Ru2CoPt4Ag (space group P4/mmm) was studied in HSE06 hybrid DFT (remark: doubtful), where its volume equals 15.1 Å³/atom.